{"compound": "amorphous SiO2 with 4.1 OH per nm²", "system": "RuO4 adsorbed on a full inhibitor layer of (dimethylamino)trimethylsilane (bound by SiMe3(NMe2) + H* → SiC3H9* + C2H7N; 2.8 per nm²), less one molecule per cell,, 1.45 nm² cell", "method": "transition-state theory on HSE06-D3(BJ)//r2SCAN+rVV10", "remark": "not checked against measurements; one patch of a glass that a learned potential made; the slab has a lower form; with estimated vibrations", "Arrhenius parameter Ea of molecular desorption at 250 °C [eV]": 0.41, "log10 k_des (k_des in s⁻¹) for desorption of the intact molecule at 150 °C": 10.5, "log10 k_des (k_des in s⁻¹) for desorption of the intact molecule at 250 °C": 11.5, "log10 k_des (k_des in s⁻¹) for desorption of the intact molecule at 350 °C": 12.1}
{"compound": "amorphous InGaZnO4", "system": "O atom (bonded to 2 In, 1 Ga and 1 Zn; 3.78 Å from the defect) at interstitial H (charge -1; as H on metal; nearest metals Zn at 1.8 Å, Ga at 1.8 Å, In at 2.1 Å, In at 2.7 Å and Zn at 3.1 Å)", "method": "LAK on r2SCAN geometries", "remark": "such values missed their lab check; a learned potential made the glass; usually not the lowest form at this charge", "¹⁷O quadrupole coupling constant (C_Q) [MHz]": -1.49}
{"compound": "m-HfO₂(-111) fluorinated to 18.3 F per nm²", "system": "ligand transfer F* + SOCl2 → Cl* + SOFCl, which hands Cl to a top Hf atom (originally bonded to 5 F and 3 O), surface area of 1.31 nm² per cell", "method": "transition-state theory on ωB97M-V//r2SCAN+rVV10", "remark": "r2SCAN+rVV10 missed its lab check on barriers; a higher saddle may lie on the way; other bonds change too; the barrier may be largely the molecule's release from another site; the products lie above the transition state; the starting site has a lower form; the surface is metastable, as it has a lower form", "log10 of the reaction rate per free site (s⁻¹) from the gas at 1 Torr and 150 °C": -2.7, "log10 of the reaction rate per free site (s⁻¹) from the gas at 1 Torr and 250 °C": -2.1, "log10 of the reaction rate per free site (s⁻¹) from the gas at 1 Torr and 350 °C": -1.6, "log10 of the rate constant (s⁻¹) from the adsorbed state at 150 °C": 0.5, "log10 of the rate constant (s⁻¹) from the adsorbed state at 250 °C": 2.9, "log10 of the rate constant (s⁻¹) from the adsorbed state at 350 °C": 4.5}